DFT results

crystal & case & theory & remark & core-level C 1s binding-energy shift (relative to C bonded to 3 H and C in gaseous SiMe3(NEt2)) [eV] \\
\hline
amorphous SiO₂ surface at a coverage of 4.1 OH per nm² & C atom (in C7H20NSi, which has no bond to the surface; bonded to 3 H and C; one of 2 alike) of reacted SiMe3(NEt2) (turned into C7H20NSi (with H from the slab, with no bond to the surface)), at a coverage of 0.69/nm² & PBEsol ΔSCF on r2SCAN+rVV10 geometries & not checked against measurements; one small patch, and a learned potential made the glass; the surface is metastable, as it has a lower form; other products may be lower & 0.77 \\